Simulation summary

Formula	Symmetry	Method	Remark	Result
HoCu3Mn4O12	Im-3	r²SCAN+U	-	shear modulus μ 109 GPa; Young's modulus of elasticity 280 GPa; lateral contraction ratio ν 0.29; density 6.69 g cm⁻³; incompressibility K 222 GPa; universal anisotropy index (5G_V/GR + KV/KR − 6) 0.01
monoclinic Bi1 Cl6 Rh1	C2	r²SCAN+rVV10 shifted to the HSE06 gap	-	principal refractive index at 589 nm (axis nearly normal to the ab plane) 2.13; n (E ∥ b, λ = 589 nm) 2.22; index of refraction at 6° to the a-axis for a wavelength of 589 nm 2.22
hexagonal Co1 Si2 Zr6	P-62m	DFT-r2SCAN	-	unscreened Drude plasma energy 3.41 eV; lowest unscreened intraband plasma energy over electric-field directions 2.63 eV; energy of the lowest-lying plasmon 17.16 eV; plasmonic quality factor −ε1/ε2 at 633 nm 0.04; absorptance averaged over the solar spectrum in the opaque limit 42 %; luminous transmittance T_lum for a 10 nm thin film 23 %
hexagonal Rh1 Si3 Y2	P6/mmm	DFT-r2SCAN	-	plasma frequency 3.54 eV; √⟨v_F²⟩ 4.75 ×10⁵ m/s; ρλ 20.9 ×10⁻¹⁶ Ω m²; minimum plasma frequency 3.32 eV; max. plasma freq. 3.94 eV; resistivity–mean free path product along the best axis 15.5 ×10⁻¹⁶ Ω m²
orthorhombic Cr1 Ni6 V1	Amm2	DFT-r2SCAN	-	magnetic moment per atom 0.61 μ_B/atom
orthorhombic La2 Ni2 Zn1	Immm	DFT-r2SCAN	metallic, and in good metals electrons carry most of the heat	Wiedemann–Franz electronic thermal conductivity at 300 K 9.3 W/m-K; bulk/shear modulus ratio 3.85; compressional wave velocity 3.65 km/s; speed of sound (transverse waves) 1.60 km/s; average sound speed v_avg 1.81 km/s; Debye temperature 197 K; minimum lattice thermal conductivity 0.51 W/m-K
rhombohedral CH3O4PZn	R-3	r²SCAN+rVV10	-	elastic constant C11 80.7 GPa; elastic constant C12 27.5 GPa; elastic constant C13 20.8 GPa; elastic constant C33 74.7 GPa; elastic constant C44 32.4 GPa; elastic constant C14 6.7 GPa
tetragonal Pt3 Rh1 Sn4 Sr2	P-4m2	DFT-r2SCAN	-	n(Rh 4d) per atom summed over filled states 8.6; centroid of the occupied Rh 4d PDOS (EF = 0) -2.23 eV; n(Pt 5d) per atom summed over filled states 9.1; centroid of the occupied Pt 5d PDOS (EF = 0) -3.53 eV; n(Sn 5s) per atom summed over filled states 1.5; centroid of the occupied Sn 5s PDOS (EF = 0) -7.80 eV
cubic Ba2 O6 Ru1 Sn1	Fm-3m	DFT-r2SCAN	-	calculated Eg 0.00 eV
rhombohedral Se6 V1 Zr3	R-3	DFT-r2SCAN	-	elastic constant C11 124 GPa; elastic constant C12 30.6 GPa; elastic constant C13 32.1 GPa; elastic constant C33 93.8 GPa; elastic constant C44 47.7 GPa; elastic constant C14 -0.8 GPa
cubic Ag1 Bi1 Cs2 F6	Fm-3m	DFT-r2SCAN	-	shear modulus μ 12.5 GPa; Young's modulus of elasticity 34.2 GPa; lateral contraction ratio ν 0.37; density 5.65 g cm⁻³; incompressibility K 43.4 GPa; universal anisotropy index (5G_V/GR + KV/KR − 6) 0.42
monoclinic Br4 O1 Tl1 U1	C2/m	r²SCAN+rVV10	-	me* 19.00 m₀